Simulation summary

DD-RSH-CAM run on MgSiO3 post-perovskite [Cmcm], +1.2% uniaxial strain along [100] finished: computed band gap = 8.84 eV; vs lab value: unstrained MgSiO3 (enstatite, Pbca): band gap 8.8 eV (300 K, normal-incidence specular reflectance)